Calculated properties

crystal & space group & system & method & remark & result & experimental value \\
\hline
HfZrAg & P4/mmm & (110) surface, 6.8 Å film & r²SCAN & - & mean distance to the nearest neighbour 2.922 Å; distance between the film's outermost nuclei 4.495 Å; shortest distance between two atoms 2.880 Å & - \\
Zr$_6$MnSnPb & No. 174 & - & PET-OMat-S (machine-learned potential) & - & shear modulus (Hill average) 48.01 GPa; Young's modulus (Hill average) 123.8 GPa; highest zone-centre vibration of the computed cell 213.0 cm⁻¹; energy of mixing from Zr6MnSn2 and Zr6MnPb2 in the P-62m structure 0.477 meV/atom; Poisson's ratio (Hill average) 0.290; longitudinal speed of sound in a polycrystal 4.550 km/s & - \\
Tl$_2$HgSiSe$_4$ & No. 121 & (100) slab, 11.9 Å thick film & WC & - & calculated band gap 0.92 eV & - \\
TiPdGe & No. 157 & - & r²SCAN & - & lattice constant a 6.594 Å; lattice constant c 3.715 Å & - \\
W3Cr & Fm-3m & (110) surface, 4.4 Å film & DFT-LDA & doubtful & density of states within about 0.2 eV of the Fermi level 1.032 states/eV per atom & - \\
CaAu$_{10}$Ag$_2$ & No. 2 & Zn incorporated on the Ag sublattice, sublattice concentration 1/4 & PET-MAD-S 1.6 (machine-learned potential) & - & substitution energy -0.67 eV & - \\
Ni$_4$Zn$_3$Ga & No. 51 & neutral Ni vacancy (site 2 of 2), supercell size: 32 atoms & r²SCAN & - & density of states within about 0.4 eV of the Fermi level 0.433 states/eV per atom & - \\
indium monosulfide (InS) & No. 58 & Pb incorporated on the In sublattice, sublattice concentration 1/16 & rev-vdW-DF2 & doubtful: it includes the strain energy of another functional's geometry & substitution energy 0.67 eV & - \\
Pd5Sn & R32 & - & r²SCAN+SOC & - & volume 15.6 Å³ per atom & - \\
rock-salt InAs & Fm-3m & (110) surface, 4.0 Å film & vdW-DF-cx & - & work function 4.75 eV & InAs (F-43m): work function = 4.9 eV (single crystal, (110) face, cleaved facet) \\
Hf$_3$Zr$_3$IrSb$_2$ & No. 157 & Mo incorporated on the Zr sublattice, sublattice concentration 1/9 & r²SCAN & - & lattice constant a 7.789 Å; lattice constant c 3.632 Å; mean distance from the doped site to its 13 nearest neighbours 3.213 Å; change in volume per atom -1.433 % & - \\
HfGaAl$_2$ & No. 139 & neutral Hf antisite on the Al site, supercell size: 36 atoms, reference: pure elements & HSE & doubtful: it includes the strain energy of another functional's geometry & formation energy 1.34 eV & - \\